Calculated properties

Formula & Symmetry & Theory & Hill-averaged shear modulus GH [GPa] & VRH Young's modulus [GPa] & Highest Gamma-point phonon wavenumber of the calculated cell [cm^-1] & E_mix (ref. I₂Br and I₂Cl, both P1) [meV atom⁻¹] & νH \\
\hline
I₄BrCl & P1, no. 1 & rVV10 & 4.72 & 12.48 & 275.6 & 1.421 & 0.323 \\